Calculated properties

- Al2 Ge1 Te1 (P3m1): r²SCAN volumetric mass density 3.76 g cm⁻³, cohesive energy (E_coh) 3.43 eV per atom, DOS at E_F 0.376 per eV per atom
- Al1 Ga1 Ge1 Ru2 (I4mm): r²SCAN volume 14 Å³ per atom
- InAlBi2 (I-42d), (110) surface: r²SCAN+rVV10 IP 4.4 eV
- La2 S10 Sc1 Zr4 (C2/m): r²SCAN shear modulus G 49 GPa, Young's modulus E 125 GPa